Compound; Symmetry; Case; Functional; Remark; Result
Ti2CoAl; F-43m; -; DFT-PBEsol; -; lowest optical phonon at the zone centre (negative if imaginary) 163.8 cm⁻¹
Nb3GaC2; P63/mmc; -; vdW-DF-cx; -; density of states within about 0.4 eV of the Fermi level 0.313 states/eV per atom
TiAu4; I4/m; -; DFT (LDA); -; density of states within about 0.2 eV of the Fermi level 0.703 states/eV per atom
KCuH2; I-42d; -; DFT (r2SCAN); without LO-TO splitting; top optical phonon 1713 cm-1
CuBO2; C2/c; -; r2SCAN+rVV10; -; volume 10.5 Å³/atom
AuPS2; Pm; -; PBEsol+D3; -; mean electron mass 0.38 m_e
Ti4InAlC2; P-6m2; -; DFT-PBEsol; -; phonon-limited resistivity at 300 K 11.7 μΩ cm
Y2IrNiB2N2; P-4m2; -; DFT (r2SCAN); -; density of states within about 0.2 eV of the Fermi level 0.311 states/eV per atom
TiTaCo2Ge2; P4mm; on the lattice of TiTaV2Ge2; DFT (r2SCAN); without LO-TO splitting; top optical phonon 271 cm-1
RbInC2O6; R-3; -; hybrid DFT (HSE06); -; "elastic constant C33 51.99 GPa; elastic constant C44 15.79 GPa; Poisson's ratio (Hill average) 0.303; longitudinal speed of sound in a polycrystal 4.640 km/s; transverse speed of sound in a polycrystal 2.468 km/s; elastic Debye temperature 338.6 K"
Ag2FeBr4; Cmmm; -; HISS; -; volume 27.1 Å³/atom
Mg3Al; Pm-3m; -; rSCAN; -; volume 20.7 Å³/atom